Calculated properties

AlEt3 adsorbed on hydroxylated bixbyite In2O3(111), with 3.4 bridging OH per nm², coverage 0.56 per nm², reacted: split into AlC4H10 (on O) and C2H5 (on O), 1 Al-C bond opened / rev-vdW-DF2//r²SCAN+rVV10 (remark: not checked against measurements; electrons probably enter the slab's conduction band, so it's sensitive to the cell and method; counts from the monomer, though the vapour can be largely dimers; other products may be lower) / reactive adsorption energy E_ads vs. gas-phase adsorbate (more negative = stronger binding): -3.23 eV
CF adsorbed on the clean anatase TiO₂(101) surface, coverage 0.86 per nm², reacted: split into CO (with O from the surface, on Ti) and F (on Ti), 1 C-F bond opened / rev-vdW-DF2//r²SCAN+rVV10 (remark: not checked against measurements; electrons probably enter the slab's conduction band, so it's sensitive to the cell and method; other products may be lower) / reactive adsorption energy E_ads vs. gas-phase adsorbate (more negative = stronger binding): -4.46 eV
bare m-HfO₂(001) with adsorbed Cl₂, coverage 0.95 per nm², reacted: split into Cl (on Hf) and Cl (on O), 1 Cl-Cl bond opened / RPBE-D3//r²SCAN+rVV10 (remark: not checked against measurements; the surface is metastable, as it has a lower form; other products may be lower) / reactive adsorption energy E_ads vs. gas-phase adsorbate (more negative = stronger binding): -1.67 eV
ClF₃/GaN(10-10) adsorption system with a bare substrate, coverage 1.01 per nm², reacted: split into Cl (on N) and 3 × F (on Ga), 3 Cl-F bonds opened / HSE06-D3//r²SCAN+rVV10 (remark: not checked against measurements) / reactive adsorption energy E_ads vs. gas-phase adsorbate (more negative = stronger binding): -8.43 eV